DFT results

| Compound | Symmetry | System | Theory | Result |
|---|---|---|---|---|
| WMo2Si6 | C222 | +1.5% biaxial strain in the (010) plane | HSEsol | calculated bandgap energy 0.46 eV |
| NbTaN2 | No. 12 | - | rSCAN | near-Fermi-level density of states (DOS, window half-width ≈ 0.2 eV) 0.300 states/eV per atom |